DFT results

[PBEsol on HSE06 geometries] wurtzite AlN [P63mc], Zn on Al's site next to interstitial H, charge -1, spin 1/2, about Cs symmetry, nucleus: N with 3 Al at 1.84 to 1.88 Å, 1 Zn at 2.04 Å and 1 H at 2.07 Å, 2.07 Å from the atom with the most spin, mean of 2 alike (remark: this charge is never the stable one; the sign means little, as η is near 1): ¹⁴N NQCC = 0.52 MHz
[r2SCAN on HSE06 geometries] GaN, Be_Ga–F_i center, charge -1, spin 1/2, about Cs symmetry, nucleus: N with 4 Ga at 1.92 to 1.97 Å, 2.64 Å from the atom with the most spin: ¹⁴N NQCC = -0.42 MHz, Voronoi spin population of the atom = 0.079 electrons
[PBEsol on HSE06 geometries] h-BN [P63/mmc], B on N's site next to Be on B's site, at the measured lattice, charge 0, spin 1/2, about Cs symmetry, nucleus: N with 3 B at 1.45 to 1.47 Å, 2.51 Å from the atom with the most spin, mean of 2 alike (remark: the sign means little, as η is near 1): ¹⁴N NQCC = 0.20 MHz